When Hf substituting for Ti in MgTi3N (R-3m) (1 in 21) is calculated with DFT (r2SCAN), the N(E) within ~0.4 eV of EF is 0.704 states/eV per atom.
We ran PET-OMat-S (machine-learned potential) on a Ta2NbMo8(001) slab (#12) (13.7 Å film) and found that its surface formation energy is 3.1 J m⁻².
We ran DFT (r2SCAN) on neutral Ag on the Cu site (14-fold site) in Ag2Cu3Al8 (#65) (26-atom cell) and found that its mean outward relaxation of the nearest neighbours around the defect is 0.037 Å and its largest host-atom relaxation distance is 0.066 Å.
We ran HISS on a sheet of SnSSe (C2/c) (3 layers) (remark: doubtful) and found that its electron band mass is 0.33 m_0.
We ran BLYP on a PtAg2(10-11) slab (#164) (11.4 Å film) and found that its N(E) within ~0.2 eV of EF is 0.393 states/eV per atom.
We ran r²SCAN+SOC on MgYSc4Se8 (#160) and found that its N(E) within ~0.4 eV of EF is 0.537 states/eV per atom.
We ran HSEsol on Zr10AlSn5 (#5) (middle pair) (remark: doubtful: it includes the strain energy of another functional's geometry) and found that its pair interaction energy E_int (negative values indicate attraction) is 0.022 eV.
We ran hybrid DFT (HSE06) on a neutral Sn vacancy (site 1 of 3) in Sn3Si4C3 (#8) (30-atom cell) (remark: doubtful: a label or description may not fit the structure that was computed) and found that its N(E) within ~0.4 eV of EF is 0.106 states/eV per atom.